## Bi2MoO8Zr [C2]
hybrid DFT (HSE06) results
volume: 13 Å³/atom

## H2PdRb2 [Fdd2]
DFT (r2SCAN) results
volume: 27 Å³/atom